crystal  space group  method  remark  result
V2Se5  Pmmn, orthorhombic  rev-vdW-DF2  -  strong-absorption onset (α = 10 μm⁻¹) 0.557 eV; spectral reflectance at 589 nm 42.86 %; n at 589 nm 3.625; extinction coefficient at 589 nm 1.996; n at 193 nm 1.167; extinction coefficient at 193 nm 0.939
Ca5MgTe5S  Cm, monoclinic  MS1  -  computed lowest direct bandgap 2.591 eV
Hf4CrFe3  P4/mmm, tetragonal  PET-OMat-S (machine-learned potential)  -  elastic constant C44 63.44 GPa; Hill-averaged Poisson ratio 0.284; aggregate compressional wave velocity V_P 4.536 km s⁻¹; polycrystalline transverse sound velocity 2.491 km s⁻¹; elastic-constant Debye temperature T_D 329.7 K
Ac2CrAlO6  P4/mmm, tetragonal  mTASK  not the ground state  directionally averaged hole effective mass (harmonic mean) 1.605 m_e; largest atomic spin magnetic moment 2.991 μB